First-principles data

Formula  Case  Functional  Remark  Unrelaxed binding energy of F (cost of removal as a neutral atom, all atoms fixed) [eV]
surface formed when 6.8 F atoms per nm² are added to clean Si(100) with p(2×2) dimer buckling  recoil ejection of F from the surface, 1.18 nm² slab at 0 K, outermost F launched along the outward normal, 1 bond to substrate Si  r²SCAN  this method missed its lab check on differences between elements' cohesive energies  5.72